First-principles data

- sillenite-type TiBi12O20, titanium vacancy defect, at the defect's most favorable μ limit: r2SCAN with HSE06 band edges (remark: further charges may be stable) formation energy with Fermi level at valence band top (charge +1) 2.27 eV, formation energy with Fermi level at valence band top (charge 0) 3.58 eV, formation energy with Fermi level at valence band top (charge -1) 4.89 eV, formation energy with Fermi level at valence band top (charge -2) 6.76 eV, formation energy with Fermi level at valence band top (charge -4) 8.66 eV
- monoclinic gallium niobium oxide GaNbO4 (C2/m, #12), magnesium incorporated on the gallium sublattice, at the defect's most favorable μ limit: r2SCAN with HSE06 band edges formation energy with Fermi level at valence band top (charge +2) 0.81 eV, formation energy with Fermi level at valence band top (charge 0) 2.42 eV, formation energy with Fermi level at valence band top (charge -1) 3.29 eV
- orthorhombic bismuth magnesium oxide Bi2MgO5 (Pbca, #61), oxygen vacancy defect, 8c site (0.03, 0.68, 0.69), in equilibrium with the host's decomposition products: r2SCAN with HSE06 band edges (remark: further charges may be stable) formation energy with Fermi level at valence band top (charge +2) -0.58 eV, formation energy with Fermi level at valence band top (charge +1) 0.34 eV, formation energy with Fermi level at valence band top (charge 0) 1.36 eV
- alpha-CaSiO3 (C2/c, #15), lanthanum incorporated on the calcium sublattice, Wyckoff 4a (0, 0, 0), at the chemical potential limit that most favors the defect: r2SCAN with HSE06 band edges (remark: further charges may be stable) formation energy with Fermi level at valence band top (charge +1) -4.10 eV